Computed values

optB86b-vdW gives monoclinic Co₇Ga₃ (110) (C2/m, monoclinic) (7.6 Å film) a magnetic moment per atom of 0.8 μB per atom.
r²SCAN gives tetragonal SmAu₂Si₂ (I4/mmm, tetragonal) a magnetic moment per atom of 1.1 μB per atom.
HSE06 predicts that orthorhombic Mn₈GaGe₃ (Amm2, orthorhombic) has a magnetic moment per atom of 2.7 μB per atom.
PBEsol predicts that SmBiO2Br2 (P4mm) has a magnetic moment per atom of 0.8 μB per atom.
r²SCAN predicts that tetragonal MnBiO₄ (110) (I4₁/amd, tetragonal) (10.2 Å film) has a magnetic moment per atom of 0.3 μB per atom.
HISS gives monoclinic MnSbO₄ (P2/c, monoclinic) a magnetic moment per atom of 0.7 μB per atom.
LDA predicts that a film, in (110) orientation, of Ti₃Sn (about 10 Å thick, with In for the outermost Sn) has a magnetic moment per atom of 0.1 μB per atom.
HSE06 gives tetragonal FeIr₂Ni (100) (I-4m2, tetragonal) (5.5 Å film) a magnetic moment per atom of 1.3 μB per atom.
r²SCAN predicts that monoclinic Ni₅Ge (C2/m, monoclinic) has a magnetic moment per atom of 0.3 μB per atom.
r2SCAN+rVV10 predicts that tetragonal rubidium tetrachlorochromate(II) (I4/mmm, tetragonal) has a magnetic moment per atom of 0.6 μB per atom.
HISS predicts that orthorhombic Fe₂PdAl₂B₂ (Cmmm, orthorhombic) has a magnetic moment per atom of 0.6 μB per atom.
PBEsol predicts that rhombohedral Co₂Ag₂Cu (11-20) (R3m, rhombohedral) (8.0 Å film) has a magnetic moment per atom of 0.7 μB per atom.
r²SCAN gives Co3CuAu4In4 (P2/m) a magnetic moment per atom of 0.4 μB per atom.
r2SCAN+rVV10 gives monoclinic MnBiS₂Br (100) (C2/m, monoclinic) (6.2 Å film) (remark: not the ground state) a magnetic moment per atom of 1.0 μB per atom.
SOGGA gives the (110) surface of Fe2HfF8 (I-42m) (3.5 Å film) a magnetic moment per atom of 0.7 μB per atom.
vdW-DF2 predicts that trigonal Fe₂Co (P-3m1, trigonal) has a magnetic moment per atom of 2.3 μB per atom.